Formula  Space group  Functional  m_e* [m0]
Ta2AgLaO7  I-4m2, tetragonal  r2SCAN  0.56
C5H11IN2OS  P-1, triclinic  r²SCAN+rVV10  5.60
Ac4O2S3F2  P-3m1, trigonal  r2SCAN  0.83
C32H36FeN4  P-1, triclinic  r²SCAN+rVV10  4.50
Cs2SnBr5Cl  I4mm  r²SCAN+rVV10  0.41
SrGaAtO6  P-31c  r2SCAN  0.71
CaTiF6 (calcium fluorotitanate)  R-3, rhombohedral  r2SCAN  10.00
Bi2RhS4Cl  C2/m  r²SCAN+rVV10  0.37
SrLaSbTe  R3m  r²SCAN+rVV10  0.33
Bi2Rh2VY  Pmn2_1, orthorhombic  r2SCAN  1.80
Ga2AgTlCl8  R-3, rhombohedral  r²SCAN+rVV10  0.82
HfFeBi2O6  P2_1/c, monoclinic  r²SCAN+U  1.10
CoMg4O5  P-1, triclinic  r²SCAN+U  26.00
Tl2RbBSe3  P2_1/m, monoclinic  r²SCAN+rVV10  0.58
Mn2O5P  P-1, triclinic  r²SCAN+U  4.50
Tutton salt K2Co(SeO4)2·6H2O  -  r²SCAN+U  0.63
β-neptunium(III) bromide  -  r²SCAN+rVV10  36.00
BaYb(CN2)Cl2  Cm  r2SCAN  0.75
Cr2LiF6  Pc, monoclinic  r²SCAN+U  12.00
Ca2AlRuO6  C2/m  r2SCAN  11.00
Ba2H3At  P-3m1, trigonal  r2SCAN  0.60
Ba5Mo2N7  P-1  r2SCAN  1.50
C10H2Ag4O8  P2_1/c, monoclinic  r²SCAN+rVV10  5.10
CePbNa2Se4  P2/m, monoclinic  r²SCAN+rVV10  19.00
MnBi2Cs2S5  Pnma, orthorhombic  r²SCAN+rVV10  0.58
InBiCa2O6  P2_1/c, monoclinic  r2SCAN  0.53
K3CrH7  Fmm2  r2SCAN  1.50
NiSrLi2H8  P-3m1, trigonal  r2SCAN  0.49
MoErB4  Pbam, orthorhombic  r2SCAN  0.54
LiAlI4  I-4  r²SCAN+rVV10  0.92
MnLiNa2Br6  P1, triclinic  r²SCAN+U+rVV10  5.40
C18H28N4O8  P-1, triclinic  r²SCAN+rVV10  5.00